{"formula": "InScS3", "sg": "P21/m, No. 11", "xc": "HSE06+D3", "theoretical bandgap energy [eV]": 2.82}